Simulation summary

formula; system; method; remark; result
AlN(10-10), with one NH2 on each top Al and one H on each top N; "band of the C-H stretch of CH2 bonded to C and N (the highest in wavenumber of 3 such; one mode per cell) at the reacting site after the step N-H* + Hf(NEtMe)4 → N-Hf(NEtMe)3* + HNEtMe, 0.9 nm² cell"; PBEsol; "not checked against measurements; the product may have lower forms"; infrared intensity (per cell, field normal to the surface) 9.7 km/mol
a-InGaZnO (In:Ga:Zn = 2:1:3); "O atom (bonded to 3 In and 1 Zn; 3.04 Å from the defect) at an O vacancy (charge +2; the missing O was bonded to 1 In and 2 Zn; nearest metals Zn at 2.2 Å, Zn at 2.3 Å, In at 2.4 Å, Zn at 3.1 Å and In at 3.1 Å)"; LAK on r2SCAN geometries; "such values missed their lab check; a learned potential made the glass"; quadrupole coupling C_Q of ¹⁷O 2.21 MHz